First-principles data

S diffusion toward the bulk at the Ru(10-10) surface, 1.4 S atoms/nm², from its most stable site on the surface to that 2.15 to 4.3 Å deep; rev-vdW-DF2 (remark: not checked against measurements; the saddle leads to a state with a displaced host atom); overall barrier (without zero-point energy) 6.61 eV
zinc-blende SiC, Zn_Si, net spin 1 μB at charge -1 and 0 μB at charge -2; HISS; mass-weighted displacement ΔQ between the charge states (-1/-2) 1.25 amu^½ Å; largest displacement of an atom between the charge states (-1/-2) 0.12 Å
loss of one O atom from adsorbed MoO2Cl2 to the Mo(321) surface, leaving MoOCl2* and O*, at a CH3 precoverage of 7.2 per nm², 1.11 nm² cell; rev-vdW-DF2 (remark: this method missed its lab check on clean surfaces' barriers; the saddle has no imaginary mode on a rigid slab; the layer rearranges into a higher form than its reference, and a lower one may exist; the search may have missed a lower arrangement of the layer); energy of the transition state relative to the gas-phase reactant -3.36 eV; energy of the transition state less that on the clean surface, both relative to the gas 2.53 eV
bare, unpassivated (-111) surface of the monoclinic polymorph of HfO2, surface O atom (bonded to H and 2 Hf; 0.1 Å above the adsorbate-free surface's top heavy atom) beside reacted EtCOOH (split into C3H5O2 (on Hf) and H (on O)), coverage 0.76 per nm²; r²SCAN on r²SCAN+rVV10 geometries (remark: other products may be lower); Bader charge of O (ground state) -1.32 e; Bader charge of O (with the core hole, counting its charge) -0.79 e
Ag (Fm-3m), La diffusing by the vacancy mechanism, on Ag's site, paired with a vacancy of Ag; RPBE on r²SCAN geometries (remark: the same calculation in r2SCAN missed its lab check on differences between solutes); activation energy of diffusion with equilibrium vacancies 0.81 eV; activation energy of diffusion at a fixed vacancy concentration 0.17 eV
amorphous In-Ga-Zn oxide (In:Ga:Zn = 4:1:1), In atom (neighbours O at 2.05, 2.09 and 2.14 Å; nearest metal Zn at 3.14 Å; 1.86 Å from the defect) with the most spin in its sphere at an O vacancy with one H 4.2 Å away (charge 0; as H on metal; the missing O was bonded to 1 In and 2 Ga; the metals nearest to the vacant site are In at 1.9 Å, Zn at 2.0 Å, In at 2.4 Å, In at 2.5 Å and Ga at 3.4 Å); LAK on r²SCAN geometries (remark: a learned potential made the glass; the structure isn't a minimum in HSE06; this form is never the stable one in HSE06); net s spin on the atom (in its PAW sphere) 0.122 electrons; net p spin on the atom (in its PAW sphere) 0.102 electrons; net d spin on the atom (in its PAW sphere) -0.005 electrons
CH3N(CH2)CH2* on Al-terminated NiAl(100); rev-vdW-DF2 (remark: this method missed its lab check); formation energy (against CH4(g), NH3(g) and H2(g)) 1.11 eV
macedonite (PbTiO3), Ir_Pb; DD-RSH-CAM (remark: spin-orbit coupling matters here, and is left out; less sure for a partly filled d or f shell); transition level above valence band (+2/+1) 0.82 eV; transition level below conduction band (+2/+1) 3.04 eV; transition level above valence band (+1/0) 1.41 eV; transition level below conduction band (+1/0) 2.45 eV; transition level above valence band (0/-1) 1.80 eV; transition level below conduction band (0/-1) 2.06 eV